First-principles data

GGA-PBEsol gives a substitutional Lu impurity at the Y site in Ce<sub>2</sub>YO<sub>3</sub> (P-3m1) (1 in every 4 substituted) (remark: doubtful) a density of states within about 0.4 eV of the Fermi level of 1.288 states/eV per atom. r²SCAN gives a neutral Sr-site vacancy in SrCu<sub>2</sub>Sb<sub>2</sub> (P4/nmm) (30-atom supercell) a density of states within about 0.4 eV of the Fermi level of 0.334 states/eV per atom.